1. AgCo in P6_3/mmc, No. 194, on the lattice of CoPd: PBE density of electronic states g(E) within roughly 0.2 eV on either side of the Fermi level 1.063 states/eV per atom, average Fermi velocity 3.129 10⁵ m/s, near-E_F spin polarization -72.81 %, largest local spin magnetic moment μ_spin 1.698 μB
2. ordered Ta0.5Nb0.5WS4 in Pmm2, No. 25: GFN1-xTB (tight binding) softest optical mode frequency at q = 0 (negative if unstable) 10.01 1/cm
3. BiLiO3 in R-3c, No. 167, +2% biaxial strain in the (0001) plane: PBE calculated bandgap 0.5 eV [measured: unstrained BiLiO3 (Pccn): optical gap = 1.7 eV (diffuse reflectance)]
4. CdSnS2 in P-6m2, No. 187, on the lattice of SnHgS2: PBE0@PBE calculated lowest direct bandgap 1.703 eV
5. PbCl2, sheet: PBEsol CBM depth below vacuum 4.3 eV
6. Al4MoTi in F222, No. 22: EAM (force field) volume 17 Å3/atom
7. FeAsS in P21/c, +6.75% shear strain between [100] and [010]: PBE (remark: doubtful) m_h* (harmonic average over directions) 1.609 m0
8. BiCa4As in I4mm, No. 107, at 1.5 GPa: PBEsol lattice parameter a 4.581 Å, length of lattice vector c 16.16 Å, mass density 4.349 g/cm3, mean NN distance 3.041 Å, distance from calcium to the closest atom in its first coordination shell 2.979 Å, longest center-to-vertex distance in the Ca coordination polyhedron 3.818 Å